Computed values

reaction MoH2Cp2* → MoH2(Cp)* + (Cp)* on Mo(110) precovered with 11.4 NH per nm², lateral cell area: 1.75 nm² | rev-vdW-DF2 (remark: this method missed its lab check on clean surfaces' barriers; it may split as it lands) | activation barrier relative to the adsorbed reactant 1.83 eV
the reaction AlCl3* → AlCl2* + Cl* on Al-terminated θ-CuAl2(001) precovered with 6.8 I per nm², 1.46 nm² cell | harmonic transition-state theory on rev-vdW-DF2 (remark: this method missed its lab check on clean surfaces' barriers; the saddle has no imaginary mode on a rigid slab; the surface itself rearranges; the layer rearranges into a higher form than its reference, and a lower one may exist; any barrier to entering the layer is left out; may be too fast, as any rise to the separated fragments isn't counted) | log10(reaction probability per collision from the gas) at 300 °C, site blocking by the layer ignored -7.3
sapphire (alumina), F-Cl pair (FO–ClO), charge -1, spin 1/2, about C1 symmetry, nucleus: O with 4 Al at 1.79 to 2.02 Å, 2.67 Å from the atom with the most spin | HSE06 (remark: this charge is never the stable one) | smallest-magnitude principal value of the ¹⁷O hyperfine tensor -82.9 MHz | principal component of A(¹⁷O) with the second-largest magnitude -83.3 MHz | ¹⁷O HFC principal value Aii (greatest in magnitude) -115 MHz | core spin-polarisation contribution to A_iso(¹⁷O) 7.34 MHz
NH₂/NH-terminated β-Si₃N₄(0001) (6.0 and 6.0 nm⁻², respectively), etch step (*N)2(*NH)Si(NH2) + HF(g) + HF(g) → (*N)(*NH)SiF(NH2) + *NH + HF(g) (HF breaking the Si-N back bond (to *N), with a second HF as the proton's relay), A = 1.50 nm² per surface cell | RPBE//r2SCAN+rVV10 (remark: r2SCAN+rVV10 missed its lab check on barriers; a better way to the gas may need less; a higher saddle may lie on the way; the saddle covers only a later part of the step) | max_(i<j) (Ej − Ei) along the reaction path, including desorption 2.26 eV